Calculated properties

| formula | space group | system | method | remark | result |
|---|---|---|---|---|---|
| ordered Hf₀.₅Ti₀.₅B | P2₁/m | +1% biaxial strain parallel to (001) | SCAN | - | near-Fermi-level density of states (DOS, window half-width ≈ 0.2 eV) 0.478 states/eV per atom |
| Ta2Nb2CN3 | Cm | -1.5% uniaxial strain along [100] | PBEsol | - | near-Fermi-level density of states (DOS, window half-width ≈ 0.2 eV) 0.316 states/eV per atom |
| Ba₃P | P6₃/mcm | pressure: 6 GPa | PBEsol | doubtful | near-Fermi-level density of states (DOS, window half-width ≈ 0.2 eV) 0.762 states/eV per atom |
| Li₂NbOsS₆ | R3 | - | PBE | - | near-Fermi-level density of states (DOS, window half-width ≈ 0.2 eV) 0.648 states/eV per atom |
| Ge | Ia-3 | - | r2SCAN | - | near-Fermi-level density of states (DOS, window half-width ≈ 0.2 eV) 0.111 states/eV per atom; structural energy difference relative to the P63/mmc form 154.7 meV/atom |
| TaTiSi | F4̄3m | - | MS2 | - | near-Fermi-level density of states (DOS, window half-width ≈ 0.2 eV) 0.912 states/eV per atom; mean Fermi speed 3.796 10⁵ m/s; spin polarisation in the vicinity of the Fermi level -36.57 %; highest spin magnetic moment among all atomic sites 1.038 μ_B |
| ordered NbAs₀.₅P₀.₅ | Imm2 | - | PBE+SOC | doubtful | near-Fermi-level density of states (DOS, window half-width ≈ 0.2 eV) 0.170 states/eV per atom |
| VFe₂Be | Fm3̄m | at the lattice parameters of VFe₂Al | PBE | - | near-Fermi-level density of states (DOS, window half-width ≈ 0.2 eV) 0.806 states/eV per atom; mean Fermi speed 2.129 10⁵ m/s; spin polarisation in the vicinity of the Fermi level -82.85 %; highest spin magnetic moment among all atomic sites 0.708 μ_B |
| CuBiTe₂ | P4̄m2 | - | r2SCAN+D3(BJ) | - | near-Fermi-level density of states (DOS, window half-width ≈ 0.2 eV) 0.072 states/eV per atom |
| PbSi₂CGe₂ | Imm2 | - | r2SCAN | - | near-Fermi-level density of states (DOS, window half-width ≈ 0.2 eV) 0.363 states/eV per atom |
| Nb2TaCN2 | I4mm | - | MS2 | - | near-Fermi-level density of states (DOS, window half-width ≈ 0.2 eV) 0.409 states/eV per atom |
| AuPd₃ | Pm3̄m | at the lattice parameters of AuAg₃ | LDA | - | near-Fermi-level density of states (DOS, window half-width ≈ 0.2 eV) 1.398 states/eV per atom |
| ZrSnS4 | Cmmm | - | WC | - | near-Fermi-level density of states (DOS, window half-width ≈ 0.2 eV) 0.088 states/eV per atom |
| CoNiGeSi | P2₁ | -1.5% biaxial strain parallel to (010) | PBE | - | near-Fermi-level density of states (DOS, window half-width ≈ 0.2 eV) 0.475 states/eV per atom; E_strained − E_unstrained 4.280 meV/atom; half-trace of the in-plane stress tensor (compression negative) -3.849 GPa |
| HfSnSe₄ | Cmmm | - | PBEsol | - | near-Fermi-level density of states (DOS, window half-width ≈ 0.2 eV) 0.182 states/eV per atom |
| delta2-MoN | - | +2.25% biaxial strain parallel to (112̄0) | WC | - | near-Fermi-level density of states (DOS, window half-width ≈ 0.2 eV) 0.532 states/eV per atom; mean Fermi speed 6.339 10⁵ m/s; E_strained − E_unstrained 24.34 meV/atom; half-trace of the in-plane stress tensor (compression negative) 16.48 GPa |